Computed values

orthorhombic BaSeCl (space group #71) was studied in r2SCAN + spin-orbit coupling, where its valence spin splitting equals 0.00 meV, its valence spin splitting coefficient α equals 0.00 eV Å, its conduction spin splitting equals 0.00 meV and its conduction spin splitting coefficient α equals 0.00 eV Å.
BeIn2S4 (space group I-42m) was studied in r²SCAN, where its hole mass (in the ab plane) equals 2.0 m_e and its hole mass (along c) equals 2.1 m_e.
monoclinic Y$_3$Ni$_4$In$_7$ (space group #12) was studied in r²SCAN, where its electrons per atom (filled shells, In 5p) equals 2.3 and its band centre from the Fermi level (filled shells, In 5p) equals -3.04 eV.
Within r²SCAN, Ti2IrIn (space group P4/mmm) is found to have a unscreened plasma energy of free electrons of 3.14 eV, a least unscreened plasma energy over polarisations of 2.24 eV, a lowest plasmon of 13.13 eV, a sunlight absorbed by an opaque piece of 46 %, a daylight through a 10 nm film of 19 % and a width of hyperbolic range of 0.00 eV.
Within r²SCAN, dhcp FeH (space group P63/mmc) is found to have an absorption of a small sphere in water (400 to 700 nm) of 16 μm²/μm³ and an absorption of a small sphere in water (700 to 1350 nm) of 6.6 μm²/μm³.
Within r²SCAN, trigonal CdSiTeO$_6$ (space group #163) is found to have a hole mass (in the ab plane) of 4.7 m_e and a hole mass (along c) of 3.1 m_e.
Within r2SCAN+rVV10, PON9 (space group P21/c) is found to have an energy of formation of 0.2 eV per atom.
Within r2SCAN+U, triclinic BaSrLaWO$_6$ (space group #2) is found to have a net moment of 0.1 μB per atom.
Within r²SCAN, Fr2YbF6 (space group P-62m) is found to have an energy of formation of -3.1 eV per atom.
Within r2SCAN shifted to the HSE06 gap, hexagonal SrBe$_3$O$_4$ (space group #190) is found to have an onset of direct absorption at 1 per μm of 6.16 eV, a theoretical onset above band gap of 0.43 eV, an onset of direct absorption at 10 per μm of 6.80 eV, a direct absorption at 589 nm of 0.00 per μm and an efficiency of an ideal solar cell 0.5 μm thick by direct absorption of 0.0 %.
Within r²SCAN, Ti3TaNb (space group C2/m) is found to have a plasma frequency of 3.74 eV, a rms Fermi velocity of 2.82 ×10⁵ m/s, a resistivity times mean free path of 10.4 ×10⁻¹⁶ Ω m², a lowest plasma frequency of 2.69 eV, a highest plasma frequency of 4.29 eV and a resistivity times mean free path along best axis of 7.89 ×10⁻¹⁶ Ω m².
orthorhombic NiCoGeO$_4$ (space group #74) was studied in r2SCAN+U, where its field gradient Vzz (Ni) equals -0.47 ×10²¹ V/m², its field gradient's asymmetry (Ni) equals 0.27, its quadrupole coupling size (Ni) equals 1.83 MHz, its highest NQR line (Ni) equals 0.925 MHz, its field gradient Vzz (Co) equals 11.3 ×10²¹ V/m² and its field gradient's asymmetry (Co) equals 0.19.
tetragonal Nb$_2$Ru$_5$GaB$_2$ (space group #127) was studied in r²SCAN, where its mean interband ε2 from 800 to 2500 nm equals 21.
Within r2SCAN shifted to the HSE06 gap, monoclinic NaPaGeO$_5$ (space group #15) is found to have an onset of direct absorption at 1 per μm of 5.77 eV, a theoretical onset above band gap of 0.43 eV, an onset of direct absorption at 10 per μm of 6.03 eV, a direct absorption at 589 nm of 0.00 per μm and an efficiency of an ideal solar cell 0.5 μm thick by direct absorption of 0.0 %.
Au2PtIn (space group P4/mmm) was studied in r²SCAN, where its states at the Fermi level per eV per atom of its element (Au 5d) equals 0.17, its states at the Fermi level per eV per atom of its element (Pt 5d) equals 0.58, its states at the Fermi level per eV per atom of its element (In 5s) equals 0.075 and its states at the Fermi level per eV per atom of its element (In 5p) equals 0.60.
monoclinic Pb$_3$U$_2$Se$_8$ (space group #12) was studied in r2SCAN+rVV10, where its nearest neighbours (U–Se) equals 2.66 Å and its nearest neighbours (Pb–Se) equals 2.96 Å.
tetragonal SrCu$_{11}$ (space group #141) was studied in r²SCAN, where its volume equals 14 Å³ per atom.
rhombohedral Y$_2$Ni$_2$Se (space group #166) was studied in r²SCAN, where its log moment slope with log volume equals 0.52 and its hydrostatic bulk modulus equals 91.3 GPa.
FeSe2O5 (space group Pbcn) was studied in r2SCAN+U, where its energy of formation equals -1.1 eV per atom.
TiIrZnAl (space group F-43m) was studied in r²SCAN, where its energy above hull equals 0.0 meV/atom, its cohesive energy equals 4.96 eV/atom, its density equals 9.65 g/cm³ and its formation energy with spin-orbit coupling equals -0.734 eV/atom.
Within r²SCAN, monoclinic Ba$_3$B$_6$O$_{11}$F$_2$ (space group #4) is found to have a gap slope with pressure of 71.3 meV/GPa, a theoretical gap slope with log volume of -6.42 eV, a theoretical least direct gap slope with log volume of -6.42 eV and a hydrostatic bulk modulus of 90.0 GPa.
monoclinic Ni$_3$ZnSi$_5$ (space group #15) was studied in r²SCAN, where its volume equals 13 Å³ per atom.
tetragonal Cr$_8$Fe (space group #139) was studied in r²SCAN, where its log moment slope with log volume equals 1.71 and its hydrostatic bulk modulus equals 116 GPa.
trigonal Li$_2$Ba$_3$TaO$_6$ (space group #164) was studied in r²SCAN, where its states at the Fermi level equals 0.13 per eV per atom.